DFT results

GaAs:Sb (F-43m, N_Sb = 6.9×10²⁰ cm⁻³, 3.12% of As sites), periodic dopants in the neutral charge state, lattice vectors of the r2SCAN-relaxed undoped host, spin-orbit effects omitted; HSE06 on r2SCAN geometries (remark: not checked against measurements); energy of the conduction valley at L relative to the band edge (undoped host): 0.411 eV; change on doping in the energy of the conduction valley at L relative to the band edge: -0.014 eV
wet-etch step in which F⁻, with NH4⁺ present, breaks the Si-Si bond of SiHF-Si on an edge of a ten-atom silicon cluster terminated by H (cluster model of the (100) Si face), in aqueous solution, explicit solvation by 3 extra waters, 1 molar etchant in preassociated form, associative channel; r2SCAN-D4/SMD//B3LYP-D4 (remark: this method missed its lab check); Gibbs energy of the reactant complex relative to the separated reactants (25 °C): 13.4 kJ/mol; Gibbs energy of the first intermediate relative to the separated reactants (adduct, 25 °C): 10.7 kJ/mol; Gibbs energy of the second intermediate relative to the separated reactants (with the bond broken and a new group on the center, 25 °C): 53.8 kJ/mol; Gibbs energy of the third intermediate relative to the separated reactants (with the bond broken and a new group on the center, 25 °C): 54.8 kJ/mol; Gibbs energy of the fourth transition state relative to the separated reactants (H transfer, 25 °C): 49.6 kJ/mol; Gibbs energy of the product complex relative to the separated reactants (25 °C): -69.7 kJ/mol